DFT results

At the DFT (PBEsol) level, a (10-10) film of CuIn (about 11 Å thick) shows a work function Φ of 4.41 eV.
According to r2SCAN meta-GGA, a (0001) film of Au2Ag3 (about 12 Å thick ({111} on the underlying cubic axes), with Li for the outermost Ag) (remark: doubtful) has a work function Φ of 3.58 eV.